HSE06 on r2SCAN geometries gives a Zn atom (bonded to 3 O at 1.87 to 1.94 Å) in InGaZnO4 (amorphous, low density, 5.24 g/cm³) (defect-free, quenched sample 6) (remark: such values missed their lab check; a learned potential made the glass) a ⁶⁷Zn quadrupole coupling constant (C_Q) of 48.0 MHz.